r2SCAN+rVV10 gives the band of the rock of AsH2 bonded to Si (one mode per cell) at the reacting site after the step AsH3(g) → AsH2* + H* (at the two atoms of one dimer (bare Si and bare Ge)) on clean Si(001)-2×1 (2.4 nm² cell) (remark: not checked against measurements; this method's intensities are noisy on Si and Ge, and weak ones by twofold or more; the product may have lower forms) a per-cell infrared absorption intensity for light polarized normal to the surface of 2.7 km/mol.
r2SCAN-D4//ωB97X-D3(BJ) predicts that the gas-phase ion-pair formation e⁻ + ZnEt(SMe) → ZnEt⁺ + SMe⁻ + e⁻ (remark: not checked against measurements) has a thermodynamic threshold (T = 0 K) of 8.62 eV.
B2GP-PLYP-D3(BJ)//ωB97X-D3(BJ) predicts that gaseous InCl3(py) (name: trichloro(pyridine)indium) (remark: not checked against measurements) has a vertical ionization energy of 10.70 eV, an ionization energy (adiabatic) of 9.67 eV, a vertical electron affinity EA_v of 0.69 eV, an adiabatic electron affinity (AEA) of 1.23 eV and an anion VDE of 1.56 eV.
PBEsol ΔSCF on r2SCAN+rVV10 geometries gives a C atom (bonded to 3 H and Al) of intact adsorbed AlMeCl2 on OH-terminated amorphous Al<sub>2</sub>O<sub>3</sub> (7.2 OH nm⁻²) (coverage 0.90 per nm²) (remark: its lab check passed, but had no case like this; one small patch, and a learned potential made the glass; the surface is metastable, as it has a lower form) an E<sub>B</sub>(C 1s) (adsorbate-free surface E<sub>vac</sub> = 0, calibrated to one experimental line) of 288.81 eV.
r2SCAN gives an O atom (bonded to 3 Ga; 1.90 Å from the defect) at interstitial H (charge +1; as a hydroxyl; nearest metals Ga at 2.4 Å, Ga at 2.5 Å, In at 2.7 Å, Ga at 2.8 Å and Ga at 3.0 Å) in amorphous indium-gallium oxide (1:5 In:Ga) (remark: such values missed their lab check; a learned potential made the glass) a ¹⁷O NMR quadrupolar coupling parameter C_Q of 4.50 MHz and an electric field gradient asymmetry parameter of 0.48.
LC-ωPBE-D3(BJ)/SMD//B3LYP-D4 gives the aqueous cleavage of the Si-Si bond of SiF-Si across the dimer of a nine-atom cage cut from Si(100) and capped with H (a cluster model of silicon) by HF2⁻ (3 further explicit waters, etchant at 1 mol/L, associative path) (remark: this method missed its lab check) a G<sub>rel</sub> of the reactant complex (RC) at 25 °C, with the infinitely separated reactants set to zero of 32.7 kJ mol⁻¹, a Gibbs free energy change at 25 °C from the separated reactants to transition state 1 (Si-F bond-forming step) of 52.6 kJ mol⁻¹, a free energy of intermediate 1 (adduct) at 25 °C with respect to the separated reactants of 40.5 kJ mol⁻¹, a ΔG(TS2, Si–Si cleavage) vs. separated reactants at 25 °C of 61.5 kJ mol⁻¹, a G<sub>rel</sub> of intermediate 2 after bond scission and attachment of a new group to the center (25 °C, reference: separated reactants) of 65.9 kJ mol⁻¹ and a Gibbs energy ΔG at 25 °C of the third TS referenced to the separated reactants (Si–O bond formation accompanied by 2 hydrogen transfers) of 76.9 kJ mol⁻¹.
r2SCAN with a full core hole gives an O atom (neighbours Zn at 2.00 Å (which has 3 O), In at 2.06 Å (5 O), In at 2.11 Å (5 O); 2.92 Å from the defect) at an O vacancy (charge 0; the missing O was bonded to 3 In and 1 Zn; nearest metals Zn at 1.8 Å, In at 1.9 Å, In at 2.1 Å, In at 2.2 Å and In at 3.6 Å) in amorphous multicomponent oxide with In, Ga and Zn cations in a mole ratio of 2:1:1 (remark: such values missed their lab check; a learned potential made the glass; includes a lasting rearrangement of the glass) an O K-edge absorption onset shift relative to the same atom without the defect of -1.14 eV and an O K-edge absorption centroid shift relative to the same atom without the defect of 0.09 eV.
r2SCAN gives the (C<sub>O</sub> + Sn<sub>Hf</sub>) complex in monoclinic HfO<sub>2</sub> (charge -2, on the O site with 4 Hf at 2.14 to 2.25 Å) a Bader charge of one Hf atom 3.5 Å from the defect center of 2.63 e, a Bader charge of one O atom 3.7 Å from the defect center of -1.36 e and a Bader charge of one O atom 5.0 Å from the defect center of -1.30 e.
r2SCAN predicts that Al diffusion along the coincidence interface of Cu(111) with N-terminated WC-type TaN(0001) (matched at 4:3 surface cells, rotated by 30°, TaN strained by -0.6% and -0.6%) (remark: this method missed its lab check; an idealized interface) has a diffusion activation energy along [-101], including any defect formation of 1.01 eV, a diffusion activation energy along [1-21], including any defect formation of 1.01 eV, a minimum activation energy over directions, referenced to bulk diffusion of -0.87 eV and an activation enthalpy of s·δ·D<sub>gb</sub> relative to volume diffusion, lowest-energy direction of -1.54 eV.
RPBE on rescaled r2SCAN geometries predicts that an isolated [110] nanowire with a diameter of 0.49 nm, made of cubic IrAl (Pm-3m) (6 atoms per repeat, as Al3Ir3) (remark: functionals differ widely on its moments; its moments gain little, and may vanish with more k-points) has a maximum atomic magnetic moment of 0.00 Bohr magnetons.
ωB97M-V//ωB97X-D3(BJ) gives the product complex of the gas-phase ligand exchange Rh(C2H4)2Cp + AlH3 → RhH(C2H4)2 + AlH2Cp (singlet) (remark: not checked against measurements) a 298 K enthalpy referenced to the isolated reactants of -72.8 kJ mol⁻¹.
ωB97M-V//ωB97X-D3(BJ) gives the process e⁻ + P(NH<sub>2</sub>) → P⁻ + NH<sub>2</sub> (DEA, gas phase) (remark: not checked against measurements; a ground state's spin is unsure) a thermodynamic threshold (T = 0 K) of 2.44 eV.
r2SCAN ΔSCF gives B on Si's site next to C on N's site in β-Si3N4 (P63/m) (charge +2, on the N site with 3 Si at 1.73 Å, atom: N with 1 C at 1.35 Å and 2 Si at 1.87 to 1.89 Å, 1.3 Å from the defect) (remark: such values missed their lab check) an initial-state component of the nitrogen 1s XPS chemical shift, referenced to the same crystallographic site in the defect-free host of 3.60 eV.
r2SCAN+rVV10 gives monolayer SnS in the SnS-type structure (at +4% biaxial strain, uniform polarization reversal at fixed lattice, s is the path length over all atoms) (remark: not checked against measurements) an energy at s = 0.2 Å relative to the initial state of 47.1 meV per 4-atom cell, an energy at s = 0.4 Å relative to the initial state of 122.0 meV per 4-atom cell, an energy at s = 0.61 Å relative to the initial state of 155.5 meV per 4-atom cell, an energy at s = 0.84 Å relative to the initial state of 128.4 meV per 4-atom cell and an energy at s = 1.07 Å relative to the initial state of 98.3 meV per 4-atom cell.
rev-vdW-DF2//r2SCAN+rVV10 gives the reaction Hf(NMe2)4 → Hf(NMe2)3* + NMe2* (Hf(NMe2)4 = tetrakis(dimethylamido)hafnium) at a full inhibitor layer of thiophene (bound by thiophene → C4H4S*; 2.7 per nm²) on clean tungsten (110) surface (1.48 nm² cell) (remark: not checked against measurements; other bonds change too) an E(adsorbed products) − E(separated reactants) of -0.60 eV.
RPBE//rev-vdW-DF2 gives chlorine transfer from adsorbed MoCl<sub>3</sub> to the Si-terminated (10-11) surface of hexagonal MoSi<sub>2</sub> to form adsorbed MoCl<sub>2</sub> (remark: this method puts whole depositions too far uphill; the surface itself rearranges; a bond is so stretched that an adsorbate may be little more than its pieces) a reaction energy E<sub>rxn</sub>, non-interacting separate adsorbates of -0.80 eV.
r2SCAN gives Cl<sub>i</sub> in trigonal Ta<sub>2</sub>N (P-31m) (most stable site, Cl takes a site of N and pushes that atom out, Cl next to 6 Ta and 1 N, host N displaced off the lattice sites) a Bader charge on Cl of -1.19 e and a Bader atomic volume of chlorine of 14.0 Å3.
HSE06 on r2SCAN geometries gives an O atom (bonded to 1 In and 2 Ga; 3.40 Å from the defect) at interstitial H (charge +1; as a hydroxyl; nearest metals Ga at 2.4 Å, Ga at 2.7 Å, Zn at 2.7 Å, Ga at 2.8 Å and Ga at 3.2 Å) in amorphous InGaZnO<sub>4</sub> (remark: such values missed their lab check; a learned potential made the glass; includes a lasting rearrangement of the glass) a ¹⁷O NMR quadrupolar coupling parameter C_Q of 5.31 MHz.
HSE06 predicts that the (C<sub>O</sub> + C<sub>Si</sub>) complex in low quartz (SiO<sub>2</sub>) (charge -1, spin 1/2, about C1 symmetry, nucleus: O with 2 Si at 1.58 to 1.65 Å, 2.66 Å from the atom with the most spin) (remark: this charge is never the stable one) has a p contribution to the site's PAW-sphere spin magnetisation of 0.010 electrons.
HISS predicts that Mo<sub>C</sub> in diamond (C) (net spin 1 μB at charge +1 and 2 μB at charge 0) (remark: such values missed their lab check) has an emission bandwidth at 0 K for electron capture by a center of charge +1 of 0.23 eV and an emission linewidth at 0 K for hole capture by the 0 charge state of 0.15 eV.
a mean-field microkinetic model on rev-vdW-DF2 (worse than guessing on published processes) predicts that thermal atomic layer deposition of NiSi from NiCl<sub>2</sub> followed by Si<sub>3</sub>H<sub>8</sub> on the mixed Ni/Si-terminated NiSi(111) surface (doses: 10 Pa for 2 s then 100 Pa for 10 s, with 5 s purges) (remark: this model missed its lab check; growth from the precursor alone may be false; some by-products' volatility is assumed; self-limited growth, off the film's composition, with solid NiCl2 favoured; growth may be false, as a reactant would probably just condense) has a net GPC (Ni, 100 °C) of 0.44 atoms/nm² and a net GPC (Si, 100 °C) of 0.15 atoms/nm².
r2SCAN-D4//ωB97X-D3(BJ) predicts that the silyl-transfer reaction MoF<sub>6</sub> + Si<sub>2</sub>H<sub>6</sub> → Mo(SiH<sub>3</sub>)F<sub>5</sub> + SiH<sub>3</sub>F in the gas phase (remark: not checked against measurements) has an enthalpy barrier at 298 K with respect to the free reactants on the singlet potential energy surface of 160.1 kJ mol⁻¹.
r2SCAN with HSE06 band edges predicts that P on O's site in HfSiO4 (I41/amd) (in the growth that favours it most, with chemical potentials relative to the elements of 0 eV for P and -4.3 eV for O) (remark: not checked against measurements) has a defect formation energy at the valence band maximum (q = +2) of -1.09 eV, a defect formation energy at the valence band maximum (q = +1) of 1.48 eV, a defect formation energy at the valence band maximum (q = 0) of 4.73 eV, a defect formation energy at the valence band maximum (q = -1) of 8.82 eV and a formation energy with the Fermi level at midgap of 4.73 eV.
RPBE//rev-vdW-DF2 gives the reaction MoF6* → MoF5* + F* on Mo(110) precovered with 5.3 NH per nm² (1.12 nm² cell) (remark: the layer rearranges into a higher form than its reference, and a lower one may exist; DFT didn't follow the whole path; the saddle is mainly another motion than the bond's breaking) a reaction barrier measured from the adsorbed reactant of 0.15 eV.
HISS gives an S vacancy near the interface between amorphous HfO<sub>2</sub> and monolayer WS<sub>2</sub>, HfO<sub>2</sub> on top (1.5 Å into the monolayer WS2 from interface 2, at a site bonded to 3 W) (remark: one site in one model; the same calculation in HSE06 missed its lab check) an effective correlation energy U_eff at charge state -1 of 0.80 eV.
HSE06 on r2SCAN geometries gives an O atom (bonded to 3 In; to 2 In and 1 Ga without the defect; 2.82 Å from the defect) at interstitial H (charge -1; as a hydroxyl; nearest metals Ga at 2.4 Å, In at 2.7 Å, In at 2.8 Å, In at 2.8 Å and In at 3.2 Å) in amorphous In-Ga oxide (In:Ga = 2:1) (remark: such values missed their lab check; a learned potential made the glass; it may ionize in a larger cell; metals trap two of the electrons, and in HSE06 such forms are almost never as stable as charge +1) a ¹⁷O NMR quadrupolar coupling parameter C_Q of 6.32 MHz.
transition-state theory on optB88-vdW//r2SCAN+rVV10 predicts that the reaction [C4H9O3P]H* + Hf(NMe2)4 → [C4H9O3P]Hf(NMe2)3* + HNMe2 (Hf(NMe2)4 = tetrakis(dimethylamido)hafnium) at a full inhibitor layer of butylphosphonic acid (bound by BuPO3H2 → PC4H10O3* + H*; 3.8 per nm²), less one molecule per cell, on bare TiSi<sub>2</sub>(001) in the C54 phase (1.57 nm² cell, gas at 10 Pa) (remark: not checked against measurements; a chelated product may be lower; from a constrained structure, not a true saddle; the slab has a lower form; the true top may be higher; with estimated vibrations) has a log10 of the net turnover frequency in s⁻¹ at 150 °C, neglecting competing reactions of 1.7, a log10 of the net turnover frequency in s⁻¹ at 250 °C, neglecting competing reactions of 0.0 and a log10 of the net turnover frequency in s⁻¹ at 350 °C, neglecting competing reactions of -1.1.
r2SCAN gives a free-standing 1.24 nm thick (111) film of Cu (Fm-3m) (6 atomic layers) a relaxed interlayer spacing d_1,2 (layers numbered from the top) of 2.052 Å, a relaxed interlayer spacing d_2,3 (layers numbered from the top) of 2.062 Å and a relaxed interlayer spacing d_3,4 (layers numbered from the top) of 2.066 Å.
CCSD(T)//ωB97X-D3(BJ) predicts that gaseous BH(OH2) (name: aquahydridoboron) (remark: not checked against measurements; a structure keeps a stray imaginary mode; the neutral has a lower form; more diffuse functions might bind the anion more) has an AEA to a weakly bound anionic complex of fragments of 3.59 eV.
PBEsol predicts that (Y, Nb)-codoped t-ZrO<sub>2</sub> (P42/nmc) with dopants on 6.25% and 6.25% of cation sites, respectively (clamped to the polar phase's (001) plane at -2% biaxial strain, in its own lowest orientation, one quasi-random Zr28Y2Nb2O64 cell) (remark: the same calculation in r2SCAN+rVV10 missed its lab check) has an average clamped static dielectric constant of 40.8, an out-of-plane static permittivity at constant strain, with the four-fold axis perpendicular to the film of 23.1, a smallest principal value of ε<sub>r</sub>^S (static) of 23.1, an intermediate principal low-frequency dielectric constant at constant strain, ionic plus electronic of 47.6 and a highest principal static relative permittivity at constant strain of 51.7.
r2SCAN predicts that a Ga atom (neighbours O at 1.82, 1.84 and 1.85 Å; nearest metal In at 2.96 Å; 2.19 Å from the defect) at an O vacancy holding one H (charge 0; as H on metal; the missing O was bonded to 2 In and 2 Ga; nearest metals In at 1.7 Å, Zn at 1.8 Å, Ga at 2.2 Å, Ga at 3.2 Å and Ga at 3.6 Å) in amorphous multicomponent oxide with In, Ga and Zn cations in a mole ratio of 2:3:1 (remark: not checked against measurements; a learned potential made the glass; it may ionize in a larger cell; this method's Ga and In couplings were 30 to 70% too small in two measured radicals; the isotropic part lacks core polarization; this form is never the stable one in HSE06) has a ⁶⁹Ga isotropic hyperfine coupling constant of 625 MHz, a smallest-magnitude principal value of the ⁶⁹Ga hyperfine tensor of 581 MHz, a principal value of A(⁶⁹Ga) with the second-largest magnitude of 588 MHz and a largest-magnitude principal component of the gallium-69 hyperfine interaction of 707 MHz.
rev-vdW-DF2 in Quantum ESPRESSO on VASP's geometries gives an antiparallel WS<sub>2</sub>-on-MoS<sub>2</sub> heterobilayer with AbA BaB stacking (sites lettered from the bottom, anions in capitals, strained to a common lattice) (remark: not checked against measurements) a ΔV (top vacuum − bottom vacuum) of 35.1 mV.